Calculated properties

At the LAK on r2SCAN geometries level, an O atom (bonded to 2 In and 1 Zn; 3.81 Å from the defect) at an O vacancy holding one H (charge -1; as H on metal; the missing O was bonded to 2 In, 1 Ga and 1 Zn; nearest metals Zn at 1.6 Å, In at 2.0 Å, In at 2.7 Å, Ga at 3.3 Å and Zn at 3.4 Å) in InGaZnO4 in a low-density amorphous state at 5.53 g/cm³ (remark: such values missed their lab check; a learned potential made the glass; metals trap two of the electrons, and in HSE06 such forms are almost never as stable as charge +1; includes a lasting rearrangement of the glass) shows a ¹⁷O quadrupole coupling C_Q (eQV_zz/h) of 4.01 MHz.